hexagonal ZnHf₄C₃ (P6₃/mmc) was studied in MACE-MPA-0 (machine-learned potential), where its lowest zone-centre optic mode frequency (negative when imaginary) equals 29.83 cm⁻¹.
Within GGA-PBEsol, monoclinic In₂Co₂Y₃La (Cm) is found to have a near-Fermi-level density of states (DOS, window half-width ≈ 0.2 eV) of 0.756 states/eV per atom.